Simulation summary

With PET-OMat-S (machine-learned potential), we obtain for TiS2 in P-3m1, No. 164 (remark: doubtful: it includes the strain energy of another functional's geometry) a formation energy of -1.26 eV/atom. As measured, TiS2 (P-3m1) has a formation enthalpy of -400.8 kJ/mol (298.15 K). With LDA, we obtain for In3Ga2P5 in Imm2 a formation energy of -0.28 eV/atom. With MACE-MPA-0+D3(BJ) (machine-learned potential), we obtain for ordered Ga0.75Al0.25N in Cm, No. 8 a formation energy of -0.86 eV/atom. With PET-MAD-S 1.6 (machine-learned potential), we obtain for BiY3Cl12 in Im-3m, No. 229 a formation energy of -2.19 eV/atom. With PBEsol, we obtain for MnGeCl6 in R3, No. 146 (remark: doubtful: it includes the strain energy of another functional's geometry) a formation energy of -0.93 eV/atom. With SevenNet-l3i5 (machine-learned potential), we obtain for YCaAsS in P4/mmm, No. 123 a formation energy of -1.81 eV/atom. Calculations on GaAuS2 in R3m, No. 160 with PET-OMat-S (machine-learned potential) (remark: doubtful: it includes the strain energy of another functional's geometry) yield a formation energy of -0.26 eV/atom. With LDA, we obtain for TaHfC2 in P4/mmm, No. 123 a formation energy of -0.94 eV/atom. Calculations on AlScO3 in R-3c, No. 167 with MACE-MPA-0 (machine-learned potential) yield a formation energy of -3.32 eV/atom. Calculations on InCsTe3 in P2_1/c, No. 14 with rSCAN (remark: doubtful: it includes the strain energy of another functional's geometry) yield a formation energy of -0.68 eV/atom. Calculations on HfZrSi2O8 in I-4 with r2SCAN yield a formation energy of -3.37 eV/atom. With rev-vdW-DF2, we obtain for Sn4SiGe5 in R3m a formation energy of 0.11 eV/atom. With SevenNet-l3i5 (machine-learned potential), we obtain for Al3InP2As2 in Fmm2 a formation energy of -0.49 eV/atom. With optB88-vdW, we obtain for Nb2Ta3Si4C in Imm2, No. 44 a formation energy of -0.09 eV/atom. Calculations on ordered PbGeS0.5Se0.5Te in Pmm2, No. 25 with rev-vdW-DF2 (remark: doubtful: it includes the strain energy of another functional's geometry) yield a formation energy of -0.32 eV/atom. With r2SCAN, we obtain for Si5C3Ge2 in Cm, No. 8 (remark: doubtful: it includes the strain energy of another functional's geometry) a formation energy of 0.15 eV/atom. Calculations on MgGe2O5 in Cmcm with PBE+D3(BJ) yield a formation energy of -1.95 eV/atom. Calculations on ordered Sc0.8In0.2N in I4/mmm, No. 139 with r2SCAN yield a formation energy of -1.72 eV/atom. With MACE-MPA-0 (machine-learned potential), we obtain for InTlTe5 in I-4, No. 82 a formation energy of -0.15 eV/atom. With r²SCAN+D3(BJ), we obtain for BiSbSeTe2 in R3m, No. 160 a formation energy of -0.27 eV/atom. Calculations on ordered PdGe0.25Si0.75 in Pm, No. 6 with LAK (remark: doubtful: it includes the strain energy of another functional's geometry) yield a formation energy of -0.28 eV/atom. With PBEsol, we obtain for CdPbTe2 in R-3m, No. 166 a formation energy of -0.30 eV/atom. Calculations on ordered GeSe1.5S0.5 in P1, No. 1 with r2SCAN (remark: doubtful: it includes the strain energy of another functional's geometry) yield a formation energy of -0.33 eV/atom. With PBE+D3(BJ), we obtain for a sheet of Bi2O2BrCl in Imma (1 layer) a formation energy of -1.30 eV/atom. With PBE, we obtain for HfTi3O8 in Immm a formation energy of -3.11 eV/atom. With PET-OMAD-S (machine-learned potential), we obtain for MoVW2Si8 in P-1, No. 2 a formation energy of -0.51 eV/atom. With r2SCAN, we obtain for SnTiS4 in Imma, No. 74 (remark: doubtful: it includes the strain energy of another functional's geometry) a formation energy of -0.94 eV/atom. With PBEsol, we obtain for SnCSi6 in R3m, No. 160 (remark: doubtful: it includes the strain energy of another functional's geometry) a formation energy of 0.28 eV/atom. Calculations on Ni5PdFeMn in Amm2, No. 38 with PBE yield a formation energy of -0.10 eV/atom. Calculations on In2Ba3Sb4 in C2/m, No. 12 with SevenNet-0 (machine-learned potential) yield a formation energy of -0.79 eV/atom. Calculations on ordered HfGe0.5Si0.5O4 in Imm2, No. 44 with MACE-MPA-0 (machine-learned potential) yield a formation energy of -2.88 eV/atom. With PBE, we obtain for Bi2Pb2Sr2AsCl3 in Cm, No. 8 a formation energy of -1.07 eV/atom.